Calculated properties

r²SCAN gives Sc7Zr6B16 [R-3m] (remark: the magnetic order is undecided) a largest atomic moment of 0.44 μB, a magnetisation of 0.09 T and a size of the spin polarisation at Fermi level of 8 %.

r²SCAN+rVV10 gives ZnMn₃Te₄ [I-42m] a largest atomic moment of 4.26 μB, a magnetisation of 0.00 T and a lead of parallel spins over the best other order of -250.3 meV per magnetic atom.

r²SCAN+rVV10 predicts that MgTi2I6 [R-3m] (remark: the magnetic order is undecided) has a largest atomic moment of 1.60 μB and a magnetisation of 0.00 T.

r²SCAN gives Th₂Ta₃O₁₁ [Cm] (remark: the magnetic order is undecided) a largest atomic moment of 0.28 μB, a magnetisation of 0.05 T and a lead of parallel spins over the best other order of 1 meV per magnetic atom.

HSE06 gives IrF6 [R-3] a largest atomic moment of 1.29 μB, a magnetisation of 0.00 T and a lead of parallel spins over the best other order of -1 meV per magnetic atom.

r²SCAN+U predicts that Sr₄Mn₃O₉ [Immm] (remark: the magnetic order is undecided) has a largest atomic moment of 3.43 μB, a magnetisation of 0.00 T, a size of the spin polarisation at Fermi level of 0.0 % and a lead of parallel spins over the best other order of -6 meV per magnetic atom.

r²SCAN gives V₆Si₂B [P-62m] (remark: the magnetic order is undecided) a largest atomic moment of 0.34 μB, a magnetisation of 0.10 T, a size of the spin polarisation at Fermi level of 9 % and a lead of parallel spins over the best other order of 4 meV per magnetic atom.

r²SCAN+U gives Li₂CoFe₄O₈ [P1] a largest atomic moment of 3.68 μB, a magnetisation of 0.19 T and a lead of parallel spins over the best other order of -237 meV per magnetic atom.

r²SCAN predicts that cupric oxide (CuO) [I4₁/acd] has a largest atomic moment of 0.57 μB, a magnetisation of 0.00 T and a lead of parallel spins over the best other order of -99.8 meV per magnetic atom. Experimentally, CuO (C2/c) has an ordered moment of 0.65 μB (for Cu).

r²SCAN gives PbEuZr₂O₆ [Imm2] a largest atomic moment of 6.69 μB, a magnetisation of 0.58 T and a lead of parallel spins over the best other order of 2 meV per magnetic atom.

r²SCAN gives Ag₃Cl₂F₄ [C2/m] a largest atomic moment of 0.48 μB, a magnetisation of 0.00 T and a lead of parallel spins over the best other order of -9 meV per magnetic atom.

r²SCAN+U predicts that Mo₂ClF₅ [I4₁md] has a largest atomic moment of 1.73 μB, a magnetisation of 0.00 T and a lead of parallel spins over the best other order of -23 meV per magnetic atom.

r²SCAN gives UNi [P6₃/mmc] (remark: the magnetic order is undecided) a largest atomic moment of 1.85 μB, a magnetisation of 0.23 T, a size of the spin polarisation at Fermi level of 23 % and a lead of parallel spins over the best other order of -34 meV per magnetic atom.

r²SCAN predicts that Mn₂PtBe₃ [P6₃/mmc] has a largest atomic moment of 3.73 μB, a magnetisation of 0.00 T, a size of the spin polarisation at Fermi level of 0.0 % and a lead of parallel spins over the best other order of -267.6 meV per magnetic atom.

r²SCAN predicts that Mg₂Mn₃Pt₅ [P4/m] has a largest atomic moment of 4.06 μB, a magnetisation of 0.00 T, a size of the spin polarisation at Fermi level of 0.0 % and a lead of parallel spins over the best other order of -136.9 meV per magnetic atom.

r²SCAN gives NaBa₂IrO₆ [Fm-3m] a largest atomic moment of 0.72 μB, a magnetisation of 0.00 T, a size of the spin polarisation at Fermi level of 0.0 % and a lead of parallel spins over the best other order of -15.5 meV per magnetic atom.

PBE predicts that L10 MnIr has a largest atomic moment of 2.79 μB, a magnetisation of 0.00 T, a size of the spin polarisation at Fermi level of 0.0 % and a lead of parallel spins over the best other order of -377 meV per magnetic atom.

r²SCAN+rVV10 predicts that Mn₂PtBe₂ [Cmmm] has a largest atomic moment of 3.49 μB, a magnetisation of 0.00 T and a size of the spin polarisation at Fermi level of 0.0 %.

r²SCAN gives Ca₆GaSiN₂ [Fm-3m] a largest atomic moment of 0.77 μB, a magnetisation of 0.00 T and a lead of parallel spins over the best other order of -125.3 meV per magnetic atom.

r²SCAN gives O3-NaTiO₂ a largest atomic moment of 0.67 μB, a magnetisation of 0.00 T and a lead of parallel spins over the best other order of -2 meV per magnetic atom.

r²SCAN+U+rVV10 predicts that MnO(OH) [Cm] has a largest atomic moment of 3.31 μB, a magnetisation of 0.00 T and a lead of parallel spins over the best other order of -33 meV per magnetic atom.

r²SCAN+U gives Li₂NiPtO₄ [Imma] a largest atomic moment of 1.68 μB, a magnetisation of 0.00 T and a lead of parallel spins over the best other order of -3 meV per magnetic atom.

r²SCAN+U gives CsCrO₂ [Pna2₁] a largest atomic moment of 2.37 μB, a magnetisation of 0.47 T and a lead of parallel spins over the best other order of 19 meV per magnetic atom.

r²SCAN predicts that Cr2S3 [R-3c] has a largest atomic moment of 2.79 μB, a magnetisation of 0.82 T and a lead of parallel spins over the best other order of 24 meV per magnetic atom. As measured, Cr2S3 (β, R-3) has an ordered moment of 1.72 μB (for Cr, 4.2 K, Cr I site).